When the (11-20) surface of Si2CGe in R3m (8.8 Å film) is calculated with DFT (r2SCAN), the density of states within about 0.2 eV of the Fermi level is 0.213 states/eV per atom.

When PbGe5 (110) in C2/m, no. 12 (8.0 Å film) is calculated with RPBE+D3, the density of states within about 0.2 eV of the Fermi level is 0.297 states/eV per atom.